* intermetallic Ba₂PtCu₆Ga (space group R3̄m, rhombohedral): r2SCAN unscreened plasma frequency 3.24 eV, Fermi velocity v_F (rms) 4.76 ×10⁵ m/s, ρλ 23.0 ×10⁻¹⁶ Ω m², lowest free-carrier plasma energy 3.18 eV, ħω_p (max) 3.28 eV, ρ_0λ along the best axis 22.9 ×10⁻¹⁶ Ω m²
* Sr2Cu4Al5 (space group Fmmm): r2SCAN ρλ along the worst axis 17.4 ×10⁻¹⁶ Ω m²
* AlBiGeO₅ (space group Pbam, orthorhombic): r2SCAN average volume per atom 11.2 Å³ per atom
* magnesium scandium sulfide (Mg₃ScS₄) (space group I4/mmm, tetragonal): r2SCAN Sc-3d N(E_F) per eV per Sc atom 1.92, S-3p N(E_F) per eV per S atom 0.029
* intermetallic Y₆CuAl₂ (space group P4₂/mnm, tetragonal): r2SCAN interband contribution to ε_2 at 3 eV 9.1, interband contribution to ε_2 at 5 eV 5.3
* spinel Sc₂MgTe₄: r²SCAN+rVV10 shifted to the HSE06 gap α_direct at λ = 589 nm 3.0 per μm, ideal PCE at 0.5 μm absorber thickness (direct transitions only) 18.3 %
* ZrTi3As4 (space group P3m1): r2SCAN per-atom electron population of the occupied As(4p) states 3.8, normalized first moment of the occupied As 4p projected density of states about E_F -3.75 eV
* palladium aluminum antimonide (Pd₁₂AlSb₃) (space group P4/mmm, tetragonal): r2SCAN density of states at the Fermi energy 0.47 per eV per atom
* Al₂RaSi₂O₈ (space group P3̄, trigonal): r²SCAN shifted to the HSE06 gap photon energy at which the direct absorption coefficient reaches 1 μm⁻¹ 7.23 eV, calculated absorption onset energy minus bandgap 0.79 eV, photon energy at which the direct absorption coefficient reaches 10 μm⁻¹ 7.98 eV, α_direct at λ = 589 nm 0.00 per μm, ideal PCE at 0.5 μm absorber thickness (direct transitions only) 0.0 %
* potassium diiodoaurate (space group R3̄m, rhombohedral): r²SCAN+rVV10 conduction-band effective mass 0.49 m₀
* VCs₂Br₂Cl₄ (space group I4/mmm, tetragonal): r²SCAN+U+rVV10 average volume per atom 30.2 Å³ per atom
* Fe2ZrAl (space group Pmma): r2SCAN average atomic basin volume of iron from Bader analysis 15.1 Å³, average atomic basin volume of zirconium from Bader analysis 15.8 Å³, average atomic basin volume of aluminum from Bader analysis 15.9 Å³
* PaS₂O₈I (space group P3̄m1, trigonal): r2SCAN electron eff. mass (ab plane) 26 m₀, electron effective mass along c 1.9 m₀
* AgHfB₂O₆ (space group C2/c, monoclinic): r2SCAN per-atom electron population of the occupied O(2p) states 4.9, barycentre of the filled part of the O 2p band referenced to the valence band edge E_v -3.54 eV
* Ti3Nb2MoB4 (space group Amm2): r2SCAN bulk modulus B 227 GPa
* CuPbO₂Cl (space group Cmcm, orthorhombic): r²SCAN+U per-atom electron population of the occupied O(2p) states 4.9, barycentre of the filled part of the O 2p band referenced to the valence band edge E_v -3.08 eV, per-atom electron population of the occupied Cl(3p) states 5.5, barycentre of the filled part of the Cl 3p band referenced to the valence band edge E_v -1.86 eV
* intermetallic W₂Pd₃Pt₄ (space group C2/m, monoclinic): r2SCAN DOS(E_F) (with SOC) 0.41 per eV per atom
* RaSn₂O₄H₂ (space group P2₁/m, monoclinic): r²SCAN+rVV10 energy above the ground-state hull 13 meV/atom, cohesive energy per atom 4.47 eV per atom, density 5.80 g/cm³, ΔH_f (incl. SOC) -1.726 eV per atom
* Hf3Ni2Ir (space group Cmmm): r2SCAN absorption cross section per particle volume (C_abs/V) for a small sphere immersed in water, 400 to 700 nm 16 μm²/μm³, absorption cross section per particle volume (C_abs/V) for a small sphere immersed in water, 700 to 1350 nm 6.5 μm²/μm³
* Ag₄SF₃ (space group P2/c, monoclinic): r2SCAN ρλ along the worst axis 74.2 ×10⁻¹⁶ Ω m²
* magnesium gallium chromium sulfide (Mg₂GaCr₃S₈) (space group R3̄m, rhombohedral): r2SCAN ΔE to next VB (same spin) 0.00 eV
* intermetallic Ir₂ZrGa (space group I4/mmm, tetragonal): r2SCAN minimum iridium–gallium bond distance d_min 2.76 Å, minimum iridium–zirconium bond distance d_min 2.76 Å
* intermetallic Ni₇Pd (space group P6̄m2, hexagonal): r2SCAN μ_0M 0.70 T, spin polarization of the density of states at the Fermi level -80 %
* AuCsPSe₂S (space group C2/m, monoclinic): r²SCAN+rVV10 average atomic basin volume of cesium from Bader analysis 35.9 Å³, average atomic basin volume of gold from Bader analysis 31.1 Å³, average atomic basin volume of phosphorus from Bader analysis 13.1 Å³, average atomic basin volume of selenium from Bader analysis 30.1 Å³, average atomic basin volume of sulfur from Bader analysis 33.5 Å³
* CrGeSe₃ (space group P2₁/m, monoclinic): r²SCAN+rVV10 elastic tensor component C44 6.9 GPa, elastic tensor component C55 13.0 GPa, elastic tensor component C66 47.9 GPa, elastic tensor component C15 0.0 GPa, elastic tensor component C25 0.4 GPa, elastic tensor component C35 -0.2 GPa
* barium silver uranium sulfide (Ba₃AgUS₆) (space group R3̄c, rhombohedral): r²SCAN+rVV10 conduction-band effective mass 2.80 m₀
* Ni₄Sr₂GeAs₃ (space group P4̄m2, tetragonal): r2SCAN minimum nickel–arsenic bond distance d_min 2.40 Å, minimum nickel–germanium bond distance d_min 2.40 Å, minimum strontium–arsenic bond distance d_min 3.19 Å
* intermetallic TaNi₂Pt₆ (space group C2/m, monoclinic): r2SCAN elastic tensor component C11 388 GPa, elastic tensor component C12 213 GPa, elastic tensor component C13 182 GPa, elastic tensor component C22 330 GPa, elastic tensor component C23 220 GPa, elastic tensor component C33 370 GPa
* Ni6AlGe (space group P4/mmm): r2SCAN average volume per atom 11.0 Å³ per atom
* intermetallic PaPt₃ (space group P6₃/mmc, hexagonal): r2SCAN unscreened Drude plasma energy 3.45 eV, smallest principal value of unscreened ħω_p 3.11 eV, lowest bulk plasmon energy 14.70 eV, solar absorptance of an opaque sample 50 %, visible light transmittance of a 10 nm film 25 %, width of the energy range where the principal components of Re ε differ in sign 0.00 eV
* intermetallic La₃Pd₄Zn₄ (space group Immm, orthorhombic): r2SCAN interband contribution to ε_2 at 3 eV 12, interband contribution to ε_2 at 5 eV 6.1
* HfCuZn (space group Immm): r2SCAN minimum copper–zinc bond distance d_min 2.47 Å, minimum hafnium–copper bond distance d_min 2.87 Å